DFT results

Q: What does r²SCAN give for V3Zn3Al (space group P63/m, hexagonal)?
A: The V–Al nearest-neighbor distance is 2.68 angstrom and the V–Zn nearest-neighbor distance is 2.68 angstrom.